Calculated properties

Al2 Mn1 (space group Immm) by DFT-r2SCAN => ΔE_f -0.23 eV atom⁻¹